RbTlCuAuI4 (C2) by DFT-r2SCAN (remark: doubtful: the cell and its end members may not have kept one structure) → ΔH_mix relative to RbTlAu2I4 (I222) and RbTlCu2I4 (I222) -5.389 meV/atom
ZnTiIrGa (F-43m), on the lattice of MgTiIrGa by DFT-PBEsol → calculated Eg 0.28 eV
BaB2GeO6 (R-3) by PET-OMat-S (machine-learned potential) → B0 110 GPa
Rb2CsTcO4 (I-4) by DFT (LDA) (remark: doubtful: it includes the strain energy of another functional's geometry) → formation enthalpy -1.81 eV/atom